First-principles data

## 180° domain wall on the (010) plane of Pca2_1 Hf₀.₅Zr₀.₅O₂, with the tetragonal pattern reversed and the polar layers in register, which is locally Pbca, cations ordered in planes that alternate along c, at +1% biaxial strain across the polar axis
HSE06 on r2SCAN+rVV10 geometries results
remark: not checked against measurements
calculated energy band gap (of a single domain, on the supercell's k-mesh): 5.6 eV
calculated energy band gap (with the walls, on the supercell's k-mesh): 5.5 eV
valence band maximum relative to that of a single domain: -0.01 eV
CBM relative to the single-domain CBM: -0.07 eV